Calculated properties

formula; case; functional; remark; transition-state energy referenced to the reactants at infinite separation [eV]; E_TS − E_IS, with the adsorbed state as initial state (IS) [eV]
amorphous SiO2 with 4.1 OH per nm²; "reaction O-H* + Hf(OtBu)4 → O-Hf(OtBu)3* + tBuOH (Hf(OtBu)4 = tetrakis(tert-butoxo)hafnium) at a full inhibitor layer of (dimethylamino)trimethylsilane (bound by SiMe3(NMe2) + H* → SiC3H9* + C2H7N; 2.8 per nm²), 1.45 nm² cell"; optB88-vdW//r2SCAN+rVV10; "not checked against measurements; from a constrained structure, not a true saddle; one patch of a glass that a learned potential made; the slab has a lower form"; 0.98; 2.19